Simulation summary

Compound; Symmetry; Theory; Result
monoclinic OsICl6; C2/m, no. 12; r2SCAN+rVV10; distance to the next valence band of its spin 0.26 eV
PbMn3(CO3)4; R32; r2SCAN+U; distance to the next valence band of its spin 0.03 eV
monoclinic thallium magnesium manganese chloride (TlMgMnCl5); C2/c, no. 15; r2SCAN+U+rVV10; distance to the next valence band of its spin 0.02 eV
rhombohedral RbCmO2; R-3m, no. 166; r2SCAN; distance to the next valence band of its spin 0.00 eV
monoclinic Rb2RuCl4F2; C2/m, no. 12; r2SCAN+rVV10; distance to the next valence band of its spin 0.56 eV
monoclinic potassium thallium uranium sulfide (K2TlUS4); P2/m, no. 10; r2SCAN+rVV10; distance to the next valence band of its spin 0.11 eV
triclinic silver copper fluoride (AgCu5F12); P-1, no. 2; r2SCAN; distance to the next valence band of its spin 0.02 eV
triclinic silver copper zirconium chloride (AgCu2ZrCl8); P-1, no. 2; r2SCAN+rVV10; distance to the next valence band of its spin 0.00 eV
In2CrF5; C2/m; r2SCAN+U+rVV10; distance to the next valence band of its spin 0.24 eV
triclinic thallium mercury technetium chloride (Tl2HgTcCl8); P-1, no. 2; r2SCAN+rVV10; distance to the next valence band of its spin 0.03 eV
rhombohedral potassium lithium cerium bromide (KLi2CeBr6); R3, no. 146; r2SCAN+U; "distance to the next valence band of its spin 1.23 eV; distance to the valence top of the other spin 1.23 eV"
YAgMnCl6; P-31c; r2SCAN+U+rVV10; distance to the next valence band of its spin 0.00 eV
trigonal barium aluminum iridium oxide (BaAlIrO6); P312, no. 149; r2SCAN; distance to the next valence band of its spin 0.33 eV
tetragonal silver zinc fluoride (AgZn2F6); P4_2/mnm, no. 136; r2SCAN; distance to the next valence band of its spin 0.00 eV
monoclinic lithium chromium molybdenum oxide (Li4CrMoO6); C2, no. 5; r2SCAN+U; distance to the next valence band of its spin 0.35 eV
triclinic magnesium cobalt oxide (Mg2Co3O8); P-1, no. 2; r2SCAN+U; distance to the next valence band of its spin 0.00 eV